rev-vdW-DF2 predicts that interstitial O in the Al(111) subsurface (energetically most favourable site 2.15–4.3 Å into the slab, at 2.0 O atoms per square nanometre) has an O local vibrational mode (LVM) frequency, lowest of three, host frozen of 419 cm⁻¹, a second lowest of the three O normal-mode frequencies in a rigid host of 423 cm⁻¹ and an O vib. freq. (fixed host, max. of 3 modes) of 426 cm⁻¹.
transition-state theory on rev-vdW-DF2//r2SCAN+rVV10 predicts that the etch step (*N)2SiF2 + NH3(g) → (*N)SiF2(NH2) + *NH (NH3 breaking the Si-N back bond; once the site has reacted with 1 HF; the site also has a dative bond to *NH2) on (0001) surface of β-Si3N4 with 6.0 NH2 nm⁻² and 6.0 NH nm⁻² (1.50 nm^2 surface supercell) (remark: r2SCAN+rVV10 missed its lab check on barriers) has a log10 r (r in s⁻¹ per free site) from the gas phase at 1 Torr, 25 °C of -17.0, a log10 r (r in s⁻¹ per free site) from the gas phase at 1 Torr, 250 °C of -9.0, a log10 r (r in s⁻¹ per free site) from the gas phase at 1 Torr, 600 °C of -4.7, a log10 k (k in s⁻¹) at 25 °C, starting from the adsorbed state of -13.1, a log10 k (k in s⁻¹) at 250 °C, starting from the adsorbed state of -2.7 and a log10 k (k in s⁻¹) at 600 °C, starting from the adsorbed state of 2.8.
RPBE gives Pt4 cluster adsorbed on the bare theta-TaN(0001) surface with Ta termination (most stable structure located, not reacted with the substrate) (remark: the same calculation in r2SCAN+rVV10 missed its lab check) an energy gain per atom on clustering of isolated adatoms (positive if clustering is favorable) of -0.11 eV, a binding energy of one atom to the rest of the adsorbed cluster, relative to an isolated adatom (positive if bound) of -0.12 eV, a formation energy per metal atom (reference: bulk metal) of -1.55 eV, an E_b = (E_slab + n E_atom − E_cluster/slab)/n of 6.38 eV and a splitting energy into 2-atom + 2-atom adsorbed clusters of 0.02 eV.
r2SCAN+rVV10 gives polar orthorhombic (Pca21) Hf0.5Zr0.5O2 with Ce on 6.25% of the cation sites ((111) growth plane, +1% biaxial strain, disorder represented by a single quasi-random Hf15Zr15Ce2O64 supercell) a ⟨Z*⟩ of Ce of 5.48 e, a ⟨Z*⟩ of Hf of 5.28 e, a ⟨Z*⟩ of Zr of 5.36 e and a ⟨Z*⟩ of O of -2.66 e.
rev-vdW-DF2 predicts that N substituting for S in an isolated 2H-WS2 monolayer biaxially stretched by 2% (remark: not checked against measurements) has a neutral formation energy from N2 gas and α-S of 1.72 eV.
r2SCAN+rVV10 predicts that the band of the antisymmetric Ge-H stretch of GeH3 bonded to Ge (2 modes per cell) at the reacting site before the step GeH3* → GeH* + H2(g) (at two bonded surface atoms (Ge-GeH3 and Ge-H)) on Ge(110) with adsorbed H covering the rest of the surface (supercell cross-section 1.4 nm²) has a mean length of the bonds involved in the stretch of 1.529 angstrom and a longitudinal interatomic force constant (Cartesian IFC) of the bond of 15.8 eV/Å².
r2SCAN+rVV10 predicts that an isolated N adatom on Mo(110) has a shortest distance to an Mo atom at the most stable adsorption site of 1.95 angstrom, a height above the topmost atom of the clean surface at the most stable adsorption site of 1.14 angstrom, a Bader charge at the lowest-energy site of -1.28 e and an adatom local spin magnetic moment, magnitude, by Hirshfeld analysis at the energetically most favourable site of 0.00 Bohr magnetons.
LAK predicts that bcc Ta (remark: not checked against measurements) has a Sharvin conductance per unit area through the (001) plane of 1.69 ×10¹⁵ S/m², a Sharvin conductance per unit area through the (110) plane of 1.63 ×10¹⁵ S/m², a Sharvin conductance per unit area through the (111) plane of 1.63 ×10¹⁵ S/m² and a mean ballistic G/A, averaged over all planes of 1.65 ×10¹⁵ S/m².
transition-state theory on HSE06-D3(BJ)//r2SCAN+rVV10 gives the reaction [C6H6N]* + Mo(PhEt)2 → [C6H6N]Mo(PhEt)* + PhEt (Mo(PhEt)2 = bis(ethylbenzene)molybdenum) at a full inhibitor layer of aniline (bound by aniline + OH* → C6H6N* + H2O; 4.5 per nm²), less one molecule per cell, on amorphous Al2O3 with 7.2 OH per nm² (1.11 nm² cell, gas at 10 Pa) (remark: not checked against measurements; from a constrained structure, not a true saddle; one patch of a glass that a learned potential made; the constraint may raise the top; the slab has a lower form; with estimated vibrations) a log10(net TOF / s⁻¹) at 150 °C, without competing reactions of -39.7, a log10(net TOF / s⁻¹) at 250 °C, without competing reactions of -32.5 and a log10(net TOF / s⁻¹) at 350 °C, without competing reactions of -27.7.
r2SCAN+rVV10 predicts that HfCl4 on pristine freestanding graphene (molecular adsorption, coverage 0.77 nm⁻²) has a surface distortion energy of 0.00 eV, a molecular deformation energy on adsorption of 0.00 eV, an interaction term of the adsorption energy, with adsorbate and surface in their deformed geometries of -0.43 eV, a non-local dispersion part of the adsorption energy of -0.29 eV, a ZPE change on adsorption of 0.01 eV and a top harmonic vibrational wavenumber of the adsorbate of 397 cm⁻¹.
r2SCAN+rVV10 predicts that the ligand transfer F* + Hacac → acac* + HF, which hands acac to a top Hf atom (originally bonded to 6 F) on amorphous-state HfF4 (1.39 nm^2 surface supercell) (remark: this method missed its lab check on barriers; a higher saddle may lie on the way; one site of one small amorphous model) has an activation energy from the adsorbed state of 0.76 eV, an apparent activation barrier relative to the separated reactants of -1.06 eV, a reverse barrier from the adsorbed products of 0.17 eV and an overall activation barrier including product desorption (maximum energy increase from any state to a subsequent one) of 1.01 eV.
r2SCAN ΔSCF on r2SCAN+rVV10 geometries gives a surface Ru atom (bonded to 6 Al and 4 Ru, and to C of the adsorbate; 0.1 Å above the adsorbate-free surface's top heavy atom; one of 2 alike) beside intact adsorbed CF2 on bare RuAl(110) (coverage 1.00 per nm²) (remark: its lab check passed, but had no case like this; its calibration, in a metal, may not carry over; at best metastable, as a reacted form is lower) a Ru 3d5/2 BE (vs. E_F, one-point calibration to experiment) of 278.94 eV.
PBE0-D3(BJ) predicts that gaseous Cu(hfac)(NMe3) (hfac: hexafluoroacetylacetonato) has a molecular dipole moment of 6.96 D, a HOMO eigenvalue of -5.93 eV, a calculated HOMO-LUMO energy gap of 3.99 eV, a zero-point correction of 500.0 kJ/mol, a standard absolute molar entropy, 298 K of 601 J/(mol K) and a calculated harmonic wavenumber of the strongest IR absorption band of 1184 cm⁻¹.
PBEsol + Boltzmann transport with a constant relaxation time gives Au5Ba (No. 191) (r2SCAN-relaxed structure) (remark: the same calculation in r2SCAN missed its lab check on Hall coefficients for a constant mean free path; a component's sign depends on the scattering that is assumed; so anisotropic that a polycrystal's value can lie far from the mean) an ordinary Hall coefficient R_0 at 295 K in a weak field parallel to a (negative for electron-like carriers) of 1.03 ×10⁻¹⁰ m³/C, a low-field ordinary Hall coefficient R_H at 295 K for B ∥ c of -2.72 ×10⁻¹⁰ m³/C and an orientationally averaged weak-field ordinary Hall coefficient at 295 K of -0.218 ×10⁻¹⁰ m³/C.
HSE06-D3(BJ)//r2SCAN+rVV10 gives the etch step (*O)Si(CH3)3 + SF4(g) → (*O)SiF(CH3)2 + CH3(SF3)(g) (SF4 replacing CH3) on (101) surface of α-cristobalite SiO2 bearing 2.4 trimethylsiloxy and 2.4 OH groups per nm² (1.63 nm^2 surface supercell) (remark: r2SCAN+rVV10 missed its lab check on barriers; a lower path may exist) an activation energy from the adsorbed state of 2.28 eV, an apparent activation barrier relative to the separated reactants of 2.02 eV, a reverse barrier from the adsorbed products of 4.50 eV and an overall activation barrier including product desorption (maximum energy increase from any state to a subsequent one) of 2.28 eV.
r2SCAN+rVV10 gives the reaction O-H* + MoO2Cl2 → O-MoO2Cl* + HCl at a full inhibitor layer of aniline (bound by aniline + OH* → C6H6N* + H2O; 3.9 per nm²), less one molecule per cell, on amorphous Ta2O5 with 4.7 OH per nm² (1.27 nm² cell) (remark: one patch of a glass that a learned potential made; the slab has a lower form) a H–Cl distance between the reacting atoms in the transition state of 1.44 angstrom, a Mo–O distance between the reacting atoms in the transition state of 2.01 angstrom, an O–H distance between the reacting atoms in the transition state of 1.35 angstrom and a Mo–Cl distance between the reacting atoms in the transition state of 2.69 angstrom.
PBE0-D3(BJ) on r2SCAN+rVV10 geometries predicts that the reaction Si-N + H2 → Si-H + H-N of one molecule with one Si-N bond in amorphous SiOCN with 11% H (modelled as Si40O40N18C10H14) (at one 1.73 Å bond picked for a low transition state, with the attacked Si bonded to 2 O, 1 N and 1 C, and the leaving N to 3 Si at angles of 107° and 135° to the bond) (remark: the glass is a bond-switching model; the highest of 2 saddles; the attacked bond doesn't fully break) has a calculated E_g (Γ point, TS) of 5.92 eV.
HISS gives O-vacancy defect near the interface of an amorphous HfO2 film on amorphous InGaZn4O7 (0.6 Å into the amorphous InGaZn4O7 from interface 1, total charge +1, reaction: H in the O vacancy → the vacancy + H on a nearby anion) (remark: one path at one site in one model; not checked against measurements) an E_a (forward) of 1.15 eV, an activation energy for the reverse reaction, E_a,r of 0.12 eV and an energy difference between final and initial states, E_f − E_i of 1.03 eV.
harmonic transition-state theory on optB88-vdW//rev-vdW-DF2 predicts that CH2CN* dissociation to CHCN* + H* at the (110) surface of tungsten (remark: the same calculation in rev-vdW-DF2 missed its lab check on barriers) has a 200 °C forward rate constant, log10(k/s⁻¹) of 4.8, a 300 °C forward rate constant, log10(k/s⁻¹) of 6.2, a 400 °C forward rate constant, log10(k/s⁻¹) of 7.2 and a 300 °C reverse rate constant per site at unit coverages, log10(k/s⁻¹) of 4.0.
r2SCAN meta-GGA predicts that an O_i center in C54 TiSi2 (No. 70) (in the lowest-lying minimum on its diffusion path) (remark: a rival form or path lies close; not checked against measurements) has a relaxation volume ΔV_rel of 8.7 Å3.
ωB97M-V//ωB97X-D3(BJ) gives the gas-phase dissociation Zr(OEt)2⁺ → Zr(OEt)⁺ + OEt (remark: not checked against measurements; a structure keeps a stray imaginary mode) a D(0 K) of 5.10 eV.
TASK on r2SCAN geometries predicts that crystalline InP (F-43m) containing 6.25 Si_In impurities per hundred In sites (1.2×10²¹ cm⁻³) (periodic doping, neutral charge state, lattice vectors held at pristine r2SCAN+rVV10 values, SOC off) (remark: the same calculation in HSE06 missed its lab check) has a calculated carrier-induced bandgap shift at matched electron density (undoped host, uniform neutralising background) of -0.042 eV.
scalar-relativistic ωB97M-V predicts that an isolated pair of neutral Ne and Zn atoms (lowest electronic state found, head-on collision, by centre-of-mass energy) (remark: not checked against measurements) has an apsis of the collision at 1 eV of 1.987 angstrom, an apsis of the collision at 3 eV of 1.646 angstrom, an apsis of the collision at 10 eV of 1.336 angstrom, an apsis of the collision at 30 eV of 1.097 angstrom, an apsis of the collision at 100 eV of 0.853 angstrom and an apsis of the collision at 300 eV of 0.623 angstrom.
r2SCAN with semicore states gives an O atom (bonded to 2 In and 1 Ga at 1.91 to 2.07 Å) in glassy InGaZnO4 (defect-free, melt-quenched sample 7) (remark: such values missed their lab check; a learned potential made the glass) a ¹⁷O NMR quadrupolar coupling parameter C_Q of 3.98 MHz.
r2SCAN-D4/SMD//B3LYP-D4 predicts that the aqueous cleavage of the Si-Si bond of Si(OSiH3)3-SiH3 (a cluster model of silicon under its native oxide) by F⁻ (3 further explicit waters, etchant at 1 mol/L, associative path) (remark: this method missed its lab check) has a Gibbs free energy of activation ΔG‡ at 25 °C for the greatest climb from the reactants or any previously reached minimum of 68.0 kJ/mol and a log10 of the pseudo-first-order Eyring rate constant per bond in s⁻¹ at 25 °C and 1 mol/L etchant of 0.9.
harmonic transition-state theory on optB88-vdW//rev-vdW-DF2 predicts that Mo(HCl)(NH)Cl4* → Mo(NH)Cl4* + HCl* on the Mo/N-terminated β-Mo2N(001) surface (remark: the same calculation in rev-vdW-DF2 missed its lab check on barriers) has a 200 °C forward rate constant, log10(k/s⁻¹) of 6.2, a 300 °C forward rate constant, log10(k/s⁻¹) of 7.3, a 400 °C forward rate constant, log10(k/s⁻¹) of 8.0 and a 300 °C reverse rate constant per site at unit coverages, log10(k/s⁻¹) of -5.9.
DD-PBE0 gives F on O's site in amorphous In-Ga oxide (In:Ga = 3:1) (at an O site originally bonded to Ga at 1.82 Å, In at 2.23 Å, In at 2.24 Å) (remark: a learned potential made the glass; not checked against measurements; one site in one model) an energy of the oxygen vacancy filling reaction with half a molecule of F2 (defect charge 0 unfilled and +1 filled, Fermi level at the conduction band minimum, negative if favoured) of -4.20 eV and an energy of the oxygen vacancy filling reaction with half a molecule of F2 (defect charge +2 unfilled and +1 filled, Fermi level at the conduction band minimum, negative if favoured) of -4.97 eV.
r2SCAN+rVV10 predicts that HfO2 in the centrosymmetric, antipolar orthorhombic Pbca structure (ε_xx = ε_yy = -2% referred to the polar phase's (011) plane, this phase's own lowest-energy orientation) has a Q_Bader(Hf), mean of 2.73 e and a Q_Bader(O), mean of -1.36 e.
ωB97X-D3(BJ) gives gaseous MoCp(allyl)⁺ (quartet, cation of: (allyl)(cyclopentadienyl)molybdenum) (remark: a ground state's spin is unsure) a minimum center–ligand bond length r(Mo–C) of 2.241 angstrom, a center-to-ligand d_max(Mo–C) of 2.336 angstrom and a Cp-Mo-allyl angle of 153 degrees.
rev-vdW-DF2 gives the reaction CH3CH2CH2CH2* → CH3CH2CHCH2* + H* on Ir(111) (remark: this method missed its lab check) an E_TS − E_IS, with the adsorbed reactant as initial state of 0.43 eV.
r2SCAN+rVV10 predicts that vacancy-compensated Ge-doped rocksalt Al0.75Sc0.25N (Ge on 18.8% and vacancies on 6.25% of all cation sites) (fully relaxed, single Al24Sc12Ge9N48 SQS) (remark: not checked against measurements) has an a of 4.204 angstrom.
r2SCAN+rVV10 predicts that the reaction MoO2Cl2 → MoO2Cl* + Cl* (dissociative adsorption) on bare rutile SnO2(110) (periodic surface cell, 1.29 nm²) (remark: this method missed its lab check on barriers; no saddle was found; sensitive to the slab's thickness; the barrier from the intact adsorbed state is unknown) has a reaction barrier referenced to the starting point of the path of 0.00 eV.